DFT results

At the DFT (PBEsol) level, the (010) surface plane of KNa2Cl3 (Immm) (11.8 Å thin film) shows a surface energy of 0.12 J/m^2.
According to DFT (PBE), the (11-20) surface of Sn2GeSeTe2 (P3m1) (4.3 Å film) has a surface energy of 0.15 J/m^2.
According to LDA+U, the (111) surface plane of cuprite (dicopper oxide) (7.4 Å thin film) (remark: doubtful: it includes the strain energy of another functional's geometry) has a surface energy of 1.08 J/m^2.
According to PET-OMat-S (machine-learned potential), the (100) surface plane of TiMoSi2 (Pmn2_1) (7.9 Å thin film) has a surface energy of 1.82 J/m^2.
At the DFT (LDA) level, the (001) surface plane of rutile-type iridium dioxide (4.8 Å thin film) shows a surface energy of 3.51 J/m^2.
At the DFT (r2SCAN) level, the (110) surface of SiO2 (I-4) (18.8 Å film) (remark: doubtful: it includes the strain energy of another functional's geometry) shows a surface energy of 1.79 J/m^2. Measurements on SiO2 (amorphous) find a mean surface energy of 0.27 J/m² (surface enthalpy).
According to PET-OMat-S (machine-learned potential), the (11-20) surface of In2NP (P3m1) (7.8 Å film) has a surface energy of 0.40 J/m^2.
At the revPBE level, the (11-20) surface of Ga3AsSb2 (P3m1) (4.3 Å film) (remark: doubtful: it includes the strain energy of another functional's geometry) shows a surface energy of 0.30 J/m^2.
At the DFT (r2SCAN) level, the (10-10) surface of ZrN (P63/mmc) (11.0 Å film) (remark: doubtful: it includes the strain energy of another functional's geometry) shows a surface energy of 2.21 J/m^2.
At the WC level, the (110) surface of ScTaGe4 (F222) (4.4 Å film) (remark: doubtful: it includes the strain energy of another functional's geometry) shows a surface energy of 1.28 J/m^2.
According to DFT (PBE), the (11-20) surface of NbW2CN2 (P-6m2) (8.7 Å film) (remark: doubtful: it includes the strain energy of another functional's geometry) has a surface energy of 2.91 J/m^2.
According to DFT (PBEsol), the (010) surface plane of monoclinic KO3Cl (8.4 Å thin film) has a surface energy of 0.19 J/m^2.
According to LAK, the (001) surface plane of FeSi-type ruthenium monosilicide (P2_13) (4.7 Å thin film) (remark: doubtful: it includes the strain energy of another functional's geometry) has a surface energy of 1.85 J/m^2.
At the DFT (LDA) level, the (10-10) surface plane of IrPd3 (P-3m1) (4.7 Å thin film) shows a surface energy of 2.00 J/m^2.
At the DFT (PBEsol) level, the (100) surface plane of PtNiGe2 (Pmn2_1) (3.6 Å thin film) (remark: doubtful: it includes the strain energy of another functional's geometry) shows a surface energy of 1.11 J/m^2.
According to DFT (r2SCAN), the (001) surface plane of TiGeO4 (P-42_1m) (17.6 Å thin film) (remark: doubtful: it includes the strain energy of another functional's geometry) has a surface energy of 2.16 J/m^2.
At the RPBE level, the (001) surface plane of B1 scandium antimonide (14.7 Å thin film) (remark: doubtful: it includes the strain energy of another functional's geometry) shows a surface energy of 0.40 J/m^2.
At the DFT (PBEsol) level, the (10-10) surface plane of ScAlN2 (R-3m) (5.3 Å thin film) (remark: doubtful: it includes the strain energy of another functional's geometry) shows a surface energy of 3.29 J/m^2.
At the DFT (PBEsol) level, the (001) surface of rock-salt ScBi (Fm-3m) (18.0 Å film) shows a surface energy of 0.57 J/m^2.
At the DFT (LDA) level, the (110) surface plane of Heusler Co2FeGe (4.0 Å thin film) (remark: doubtful: it includes the strain energy of another functional's geometry) shows a surface energy of 2.31 J/m^2.
At the vdW-DF-cx level, the (11-20) surface plane of barium hexafluorogermanate (R-3m) (11.2 Å thin film) (remark: doubtful: it includes the strain energy of another functional's geometry) shows a surface energy of 0.38 J/m^2.
At the DFT (LDA) level, the (100) surface plane of Hg2ZnSeTe2 (I-4m2) (4.5 Å thin film) (remark: doubtful: it includes the strain energy of another functional's geometry) shows a surface energy of 0.32 J/m^2.
At the DFT (PBEsol) level, the (100) surface plane of Ru2GeSi (P2_1) (4.8 Å thin film) shows a surface energy of 1.97 J/m^2.
According to DFT (PBEsol), the (100) surface of PtPdSi2 (Pmn21) (3.5 Å film) has a surface energy of 1.43 J/m^2.
According to DFT (PBEsol), the (100) surface plane of GeSiO4 (Cmmm) (9.1 Å thin film) has a surface energy of 1.39 J/m^2.
At the DFT (PBE) level, the (100) surface plane of niobium diarsenide (C2/m) (16.3 Å thin film) (remark: doubtful: it includes the strain energy of another functional's geometry) shows a surface energy of 1.40 J/m^2.
At the WC level, the (110) surface plane of TiNbCN (P4/mmm) (8.8 Å thin film) (remark: doubtful: it includes the strain energy of another functional's geometry) shows a surface energy of 1.67 J/m^2.
According to DFT (LDA), the (110) surface plane of Ta2W2Mo3 (C2/m) (13.1 Å thin film) (remark: doubtful: it includes the strain energy of another functional's geometry) has a surface energy of 3.60 J/m^2.
According to EAM (force field), the (110) surface of Fe (Fm-3m) (6.0 Å film) has a surface energy of 2.38 J/m^2. Measurements on Fe (δ, Im-3m) find a mean surface energy of 1.91 J/m² (at melting point, in argon, zero creep).
At the PET-MAD-S 1.6 (machine-learned potential) level, the (11-20) surface plane of Pb4S3Se (R-3m) (4.2 Å thin film) shows a surface energy of 0.22 J/m^2.
According to PET-OMat-S (machine-learned potential), the (10-10) surface plane of cinnabar cadmium telluride (P3_121) (17.0 Å thin film) has a surface energy of 0.29 J/m^2.
According to DFT (r2SCAN), the (110) surface of BeNi (Pm-3m) (3.7 Å film) has a surface energy of 2.59 J/m^2.